## Mn2(SO4)3 (R-3)
HSE06 results
max abs(m) in Mn atomic spheres: 4.27 Bohr magnetons

## NiBO3 (R-3c)
r2SCAN results
avg. spin mag. moment per Ni (own + induced): 1 Bohr magnetons